DFT results

As measured, La2GaN3 (phase not stated) has a density of 6.97 g/cm³ (167 K, calculated from X-ray cell). At the r²SCAN+rVV10 level, La2GaN3 (space group C2/c) shows a crystal density of 6.99 g/cm3, an energy relative to competing phases of -33 meV atom⁻¹ and a crystal binding energy relative to isolated atoms of 5.65 eV per atom. At the r²SCAN+U+rVV10 level, the La4PdO8(1 1 0) surface (space group Cmmm) shows an E_surf of 1.0 J/m^2. According to the study of a defect (r²SCAN, against HSE06's band edges), V on Zr's site in ZrTaN3 (space group Pnma) has a mid-gap defect formation energy in the most favourable chemical-potential limit of 1.56 eV and a formation energy of the defect on its preferred site (Fermi level at midgap, most favourable chemical potentials) of 1.56 eV. According to HSE06 hybrid DFT, Ba2TiO4 (space group P21/c) has a net spin moment of 0.0 μ_B/atom. According to DFT (PBEsol), the (332) surface of Hf2Ge (space group I4/mcm) has an E_surf of 2.2 J/m^2. According to r²SCAN+rVV10, CdInPS (space group R3m) has a net spin moment of 0.0 μ_B/atom. At the r2SCAN meta-GGA level, Ba6NiCu (space group P-31c) shows a net spin moment of 0.1 μ_B/atom. At the r2SCAN meta-GGA level, a neutral N monovacancy in Ti3SnN2 (space group P63/mmc) shows a vacancy-induced Δμ_tot of 0.00 Bohr magnetons. At the r2SCAN meta-GGA level, CsEr6CI12 (space group R-3) shows a crystal density of 6.00 g/cm3 and an energy relative to competing phases of 6 meV atom⁻¹. According to HSE06 hybrid DFT, (SF3)(BF4) (space group Pnma) has a calculated direct gap Eg^dir of 7.60 eV. According to G0W0 with spin-orbit coupling, Zn4SeS3 (space group R3m) has a calculated band gap Eg of 3.0 eV. According to r²SCAN+rVV10, Cs2NaRhF6 (space group Fm-3m) has an E_form of -2.7 eV per atom.